Calculated properties

gas-phase reaction SbEt3 + NH3 → SbEt2(NH2) + C2H6 by CCSD(T)//PBE0-D3(BJ) (remark: not checked against measurements; the barrier from the reactants' complex may be much higher) => activation enthalpy at 298 K (one step, from separated reactants) 206.5 kJ/mol
gas-phase reaction WF6 + cyclo[CH2SiH2CH2SiH2] → W(CH2SiH2CH2SiH2F)F5, second reactant: a molecular model of a carbosilane ring of two Si; surface modeled: a low-k organosilicate by PW6B95-D3(BJ)//ωB97X-D3(BJ) (remark: not checked against measurements) => activation enthalpy at 298 K (from separated reactants, singlet path) 133.9 kJ/mol
gas-phase addition Mo((CH3)3CN)2(N(CH3)2)2 + H2O → Mo((CH3)3CNH)((CH3)3CN)(N(CH3)2)2(OH) by r²SCAN-D4//ωB97X-D3(BJ) (remark: not checked against measurements) => activation enthalpy at 298 K (from separated reactants, singlet path) 30.7 kJ/mol
W(CO)5 + SiH2Cl2 → W(SiH2Cl)Cl(CO)5 (gas phase, oxidative addition) by r²SCAN-D4//ωB97X-D3(BJ) (ωB97X-V for some structures) (remark: the same calculation in ωB97M-V missed its lab check on activation energies) => activation enthalpy at 298 K (from separated reactants, singlet path) -0.7 kJ/mol
gas-phase reaction TiCp2(OiPr)2 → TiCp2H(OiPr) + Me2CO by PBE0-D3(BJ) (remark: not checked against measurements) => activation enthalpy at 298 K (one step) 194.2 kJ/mol, activation entropy at 298 K and 1 bar (one step) -13 J/(mol K)
gas-phase reaction TiCl3(OiPr) → TiCl3(OH) + propene by PBE0-D3(BJ) (remark: not checked against measurements) => activation enthalpy at 298 K (one step) 198.2 kJ/mol, activation entropy at 298 K and 1 bar (one step) 9 J/(mol K)
the gas-phase reaction GeCl3(NEt2) → GeCl3(NHEt) + C2H4 by ωB97M-V//PBE0-D3(BJ) (remark: not checked against measurements) => activation enthalpy at 298 K (one step) 300.0 kJ/mol, Gibbs energy of activation at 298 K and 1 bar (one step) 300 kJ/mol, Gibbs energy of activation at 500 K and 1 bar (one step) 300 kJ/mol, Gibbs energy of activation at 700 K and 1 bar (one step) 299 kJ/mol
TaBr5 + HCOOH → Ta(HCOO)Br4 + HBr (gas-phase protonolysis) by ωB97M-V//ωB97X-D3(BJ) (remark: this method missed its lab check on activation energies) => activation enthalpy at 298 K (from separated reactants, singlet path) -9.6 kJ/mol
the gas-phase reaction MoOF4 + HOSiH2OSiH2OH → MoO(OSiH2OSiH2OH)F3 + HF, second reactant: a molecular model of a pair of neighbouring silanols; surface modeled: silica by r²SCAN-D4//ωB97X-D3(BJ) (remark: not checked against measurements; a proton relay through the neighboring OH wasn't searched, and can be far lower) => activation enthalpy at 298 K (from separated reactants, singlet path) -7.5 kJ/mol
gas-phase reaction BiH2Et → BiH + C2H6 by PBE0-D3(BJ) (remark: not checked against measurements; a structure keeps a stray imaginary mode; the products need a change of spin) => activation enthalpy at 298 K (one step) 142.3 kJ/mol, activation entropy at 298 K and 1 bar (one step) 8 J/(mol K)
gas-phase reaction MoOF4 + C6H5OH → MoO(OC6H5)F3 + HF, second reactant: a molecular model of a phenolic hydroxyl; surface modeled: an oxidised carbon mask, or a resist by ωB97M-V//ωB97X-D3(BJ) (remark: not checked against measurements) => activation enthalpy at 298 K (from separated reactants, singlet path) 18.7 kJ/mol
gas-phase reaction RuO4 + SiH3OH → RuO3(OSiH3)(OH), second reactant: a molecular model of a lone silanol, in its smallest model; surface modeled: silica by PBE0-D3(BJ)//ωB97X-D3(BJ) (remark: not checked against measurements) => activation enthalpy at 298 K (from separated reactants, singlet path) 110.4 kJ/mol